1. tetragonal CaMnFeSi2(100) (space group #119), 5.8 Å thick layer: HISS theoretical band-gap energy 0.00 eV
2. orthorhombic Ag2S3(100) (space group #43), 9.0 Å thick layer: PET-MAD-S 1.6 (machine-learned potential) surface energy σ 0.39 J/m2
3. rhombohedral ScHf4N5 (space group #166), V_Hf^{×} center (site 1 of 2), 30-atom host supercell: HSE06 hybrid DFT D(E) averaged from about 0.4 eV below to about 0.4 eV above EF 0.192 states/eV per atom
4. Pd12GaSb3 (space group P4/mmm), neutral Ga-on-Pd antisite (site 1 of 5), 32-atom cell, from the pure elements: N12 (remark: doubtful: it includes the strain energy of another functional's geometry) formation energy E_f -0.25 eV
5. orthorhombic indium(III) sulfide (In2S3) (space group #55), sheet, N = 2 layers: mTASK electron affinity 3.67 eV
6. cubic tin disulfide (SnS2) (space group #227): PET-OMat-S+D3(BJ) (machine-learned potential) volume 23.0 A^3/atom
7. cubic Ta3Fe (space group #223), V_Fe^{×} center, 32-atom host supercell: r2SCAN meta-GGA mean outward displacement of first-shell atoms from the defect site 0.053 Å, largest atomic shift in the host crystal 0.057 Å
8. monoclinic CaLa2Ni4Ga2(010) (space group #12), 4.1 Å thick layer: BEEF-vdW work function φ 3.07 eV
9. trigonal BaSrZn2Sn2 (space group #164), V_Sn^{×} center, pure-element reservoirs, 24-atom supercell: DFT-LDA (remark: doubtful: it includes the strain energy of another functional's geometry) formation energy E_f 3.39 eV
10. aragonite CaCO3 (space group Pnma), (001) surface, 7.9 Å film: HSE06 hybrid DFT theoretical band-gap energy 5.49 eV
11. orthorhombic Fe3Co2Pt4Ni(110) (space group #25), 8.6 Å thick layer: DFT (PBEsol) magnetization M 1.46 Bohr magnetons per atom
12. Al3InAsSb3 (space group Cm): r2SCAN meta-GGA conduction-band effective mass 0.16 m_0